Relaxed structures from a DFT study of one Xe atom on free-standing monolayer 1H-MoS2 with a hole of one ring (three Mo and three S columns)

They can include metastable forms, forms that only their symmetry keeps from distorting, and reference structures, such as a clean host or a free molecule. Many lattices were held, and may come from another functional. Learned potentials proposed many of the starting structures, and made any amorphous part.

A sheet (24 Mo, 48 S and 1 Xe atoms), relaxed in r2SCAN+rVV10:
73
Lattice="14.2902 8.2505 0 -14.2902 8.2505 0 0 0 17" pbc="T T F"
S -3.151 3.6 6.145
S 3.151 3.599 6.148
S -4.767 6.409 6.142
S -1.582 6.367 6.149
S 1.582 6.367 6.149
S 4.766 6.408 6.14
S 7.983 6.436 6.148
S -6.356 9.174 6.142
S -3.168 9.168 6.141
S 0.001 9.163 6.149
S 3.168 9.169 6.142
S 6.353 9.175 6.14
S 9.592 9.177 6.148
S -7.933 11.918 6.15
S -1.544 11.97 6.146
S 1.548 11.972 6.149
S 0 3.457 6.197
S -6.359 3.671 6.151
S -7.986 6.438 6.155
S -11.303 6.533 6.215
S 11.298 6.53 6.2
S -9.595 9.175 6.156
S -4.72 11.95 6.152
S 4.718 11.953 6.158
Mo -3.164 1.828 7.702
Mo 3.164 1.83 7.709
Mo -1.55 4.49 7.699
Mo 1.552 4.491 7.7
Mo -7.96 4.598 7.703
Mo -4.748 4.574 7.7
Mo 4.749 4.575 7.699
Mo 7.96 4.598 7.698
Mo -9.621 7.345 7.711
Mo -6.362 7.337 7.7
Mo -3.171 7.321 7.697
Mo 0 7.309 7.696
Mo 3.172 7.322 7.696
Mo 6.362 7.336 7.696
Mo 9.62 7.344 7.7
Mo -7.949 10.076 7.702
Mo -4.755 10.094 7.698
Mo -1.588 10.1 7.699
Mo 1.589 10.1 7.701
Mo 4.755 10.094 7.699
Mo 7.949 10.075 7.699
Mo 0 12.836 7.709
Mo -3.105 12.912 7.702
Mo 3.106 12.912 7.711
S 0.001 3.492 9.22
S 6.358 3.672 9.249
S -1.581 6.37 9.244
S 1.583 6.372 9.244
S 7.978 6.435 9.247
S -11.257 6.506 9.238
S 11.262 6.509 9.223
S 0 9.159 9.248
S -4.724 11.948 9.245
S -3.149 3.604 9.254
S 3.151 3.609 9.258
S -6.356 3.669 9.25
S -7.976 6.435 9.254
S -4.764 6.41 9.255
S 4.766 6.411 9.253
S -9.587 9.178 9.26
S -6.351 9.174 9.257
S -3.169 9.166 9.253
S 3.169 9.165 9.255
S 6.353 9.172 9.255
S 9.589 9.175 9.252
S 4.725 11.945 9.251
S -1.551 11.964 9.26
S 1.548 11.963 9.264
Xe 14.269 8.252 10.86

A sheet (24 Mo, 48 S and 1 Xe atoms), relaxed in r2SCAN+rVV10:
73
Lattice="14.2902 8.2505 0 -14.2902 8.2505 0 0 0 17" pbc="T T F"
S -3.149 3.599 6.949
S 3.149 3.601 6.948
S -4.765 6.409 6.944
S 4.765 6.41 6.943
S -9.599 9.179 6.948
S -6.357 9.173 6.944
S -3.168 9.17 6.944
S 3.167 9.17 6.944
S 6.357 9.173 6.943
S 9.6 9.179 6.948
S -1.542 11.975 6.949
S 1.541 11.975 6.948
S -0.001 3.49 6.98
S -6.356 3.67 6.95
S 6.356 3.671 6.95
S -7.98 6.436 6.951
S -1.584 6.373 6.952
S 1.582 6.373 6.951
S 7.979 6.436 6.95
S -11.267 6.505 6.978
S 11.265 6.504 6.977
S -0.001 9.162 6.951
S -4.728 11.944 6.951
S 4.727 11.943 6.95
Xe 14.281 8.252 8.437
Mo -3.147 1.817 8.498
Mo 3.148 1.819 8.498
Mo -1.554 4.495 8.499
Mo 1.553 4.496 8.499
Mo -7.959 4.595 8.5
Mo -4.748 4.573 8.5
Mo 4.748 4.574 8.499
Mo 7.959 4.596 8.5
Mo -9.621 7.349 8.498
Mo -6.363 7.335 8.5
Mo -3.171 7.323 8.501
Mo -0.001 7.311 8.501
Mo 3.17 7.324 8.5
Mo 6.362 7.336 8.5
Mo 9.62 7.349 8.497
Mo -7.956 10.076 8.5
Mo -4.757 10.094 8.5
Mo -1.587 10.104 8.5
Mo 1.585 10.104 8.5
Mo 4.757 10.093 8.5
Mo 7.956 10.076 8.499
Mo -3.117 12.909 8.498
Mo 0 12.867 8.498
Mo 3.116 12.908 8.498
S -0.001 3.482 10.013
S -3.149 3.598 10.049
S 3.148 3.6 10.049
S -6.356 3.669 10.049
S 6.355 3.671 10.049
S -7.982 6.436 10.048
S -1.584 6.37 10.049
S 1.582 6.371 10.049
S 7.982 6.437 10.048
S -11.277 6.51 10.011
S 11.274 6.511 10.011
S -9.6 9.179 10.049
S 9.6 9.178 10.048
S -4.726 11.946 10.049
S 4.725 11.945 10.048
S -1.541 11.978 10.049
S 1.541 11.977 10.049
S -4.766 6.409 10.057
S 4.765 6.41 10.056
S -6.358 9.173 10.056
S -3.168 9.17 10.057
S -0.001 9.163 10.05
S 3.167 9.17 10.056
S 6.358 9.173 10.056
